Mg2Sc2Pd (I4/mmm), neutral Sc-on-Pd antisite, 25-atom cell, from the pure elements by rMS-RPBEl (remark: doubtful: it includes the strain energy of another functional's geometry) -> formation energy 2.74 eV
Ba2PdSe (R-3m), neutral Pd vacancy, 28-atom cell, from the pure elements by SevenNet-l3i5 (machine-learned potential) -> formation energy 0.17 eV
tetragonal La2ZnIn (P4/mmm, #123), v_In^0 defect, 32-atom supercell, elemental reference states by r2SCAN+D3(BJ) -> formation energy 1.77 eV
Ti5CrC2N4 (P1), neutral H interstitial, 24-atom cell, from the pure elements by DFT-LDA (remark: doubtful: it includes the strain energy of another functional's geometry) -> formation energy 1.04 eV